Crystal, Case, Theory, Remark, Result
amorphous GaZnO_x (Ga/Zn = 1/1), "O atom (bonded to 1 Ga and 2 Zn at 1.80 to 1.91 Å), defect-free, melt-quenched sample 8", r2SCAN with semicore states, such values missed their lab check; a learned potential made the glass, NQCC C_Q for ¹⁷O 5.05 MHz
amorphous InGaO_x (In/Ga = 1/5), "O atom (bonded to 3 Ga; 2.04 Å from the defect) at an O vacancy with two H 4.0 and 5.8 Å away (charge +2; as one H on metal and a hydroxyl; the missing O was bonded to 3 Ga; the metals nearest to the vacant site are Ga at 2.1 Å, Ga at 2.2 Å, Ga at 2.6 Å, Ga at 2.8 Å and Ga at 3.0 Å)", r2SCAN, such values missed their lab check; a learned potential made the glass; includes a lasting rearrangement of the glass, NQCC C_Q for ¹⁷O 4.88 MHz; EFG tensor asymmetry 0.08